DFT results

Task: estimate the DFT-HSE06 result for the (010) surface of Ba4RuIr2O10 (Cmc21) (ending in 2 O over 2 Ba and RuIrO2, from the bulk band edges).
Answer: electron affinity 1.84 eV

Task: estimate the r²SCAN+U result for the Ba3Ti4O9(001) surface (C2, monoclinic) (outermost layer Ti, subsurface 3 O, from the bulk band edges).
Answer: electron affinity 2.30 eV

Task: estimate the DFT-HSE06 result for the Ge7Si25(001) surface (P1, triclinic) (outermost layer 4 Si, subsurface 4 Si, 4 Si and Ge2Si2, from the bulk band edges).
Answer: electron affinity 4.36 eV

Task: estimate the r²SCAN+rVV10 result for the TlNdP2S7(110) surface (P21/c, monoclinic) (outermost layer S, subsurface TlS, from the bulk band edges) (remark: 4f levels left out).
Answer: electron affinity 3.67 eV

Q: What does r²SCAN+rVV10 give for the BiS2(100) surface (P21, monoclinic) (outermost layer Bi, subsurface S, from the bulk band edges)?
A: The electron affinity is 4.06 eV.

Task: estimate the DFT-HSE06 result for the (10-10) surface of Y6ZnGe2S14 (P3) (ending in S over S and Y, from the bulk band edges).
Answer: electron affinity 3.52 eV

Q: What does r²SCAN+rVV10 give for the Hg2CdS3(110) surface (Cmc21, orthorhombic) (outermost layer HgCdS2, subsurface Hg2S2, from the bulk band edges)?
A: The electron affinity is 5.36 eV.

Q: What does r²SCAN+rVV10 give for the BiSbS3(100) surface (Pnma, orthorhombic) (outermost layer S, subsurface Sb, from the bulk band edges)?
A: The electron affinity is 4.40 eV.

Task: estimate the DFT-r2SCAN result for the (11-20) surface of Sr4Zn3F14 (P-62m) (ending in 2 F over 2 F and Sr4F2, from the bulk band edges).
Answer: electron affinity 1.94 eV

Task: estimate the DFT-HSE06 result for the ordered CdSnSb0.5P1.5(100) surface (C2, monoclinic) (outermost layer half a plane of SbP, subsurface Sn, from the bulk band edges).
Answer: electron affinity 4.48 eV

Task: estimate the DFT-r2SCAN result for the La8Cu3O16(010) surface (P1, triclinic) (outermost layer 2 O, subsurface La, from the bulk band edges).
Answer: electron affinity 4.24 eV

Q: What does DFT-HSE06 give for the t-ZrO2(101) surface (outermost layer O, subsurface O and 2 Zr, from the bulk band edges)?
A: The electron affinity is 2.48 eV.
Measurements on ZrO2 (phase not stated) find an electron affinity of 2.07 eV.

Q: What does DFT-HSE06 give for the Tl2Te3(001) surface (C2/c, monoclinic) (outermost layer Te, subsurface Te and Tl, from the bulk band edges)?
A: The electron affinity is 4.21 eV.

Task: estimate the DFT-HSE06 result for the (001) surface of Cu3V2O9(O2) (C2/m, monoclinic) (outermost layer half a plane of O, subsurface O, 3 Cu, O, O, 2 O, V and O, from the bulk band edges).
Answer: electron affinity 5.95 eV

Q: What does DFT-r2SCAN give for the (10-10) surface of BaAl2O4 (P6322) (ending in Al2O over 2 O, from the bulk band edges)?
A: The electron affinity is 2.40 eV.

Q: What does DFT-HSE06 give for the SrCu2O3(111) surface (Cmmm, orthorhombic) (outermost layer O, subsurface Cu, from the bulk band edges)?
A: The electron affinity is 2.29 eV.